Crystal, System, Functional, Remark, Ga 2p BE shift vs. mean Ga BE of the defect-free film [eV]
amorphous In-Ga-Zn-O (In:Ga:Zn = 1:4:1), "Ga atom (with a share of the trapped electrons; neighbours O at 1.89, 1.89 and 1.99 Å; nearest metal Ga at 2.43 Å; 1.57 Å from the defect) at an O vacancy (charge 0; the missing O was bonded to 3 Ga; nearest metals Ga at 1.5 Å, Ga at 1.6 Å, Ga at 2.6 Å, Ga at 3.5 Å and Zn at 3.5 Å)", r2SCAN ΔSCF, not checked against measurements; a learned potential made the glass, -0.13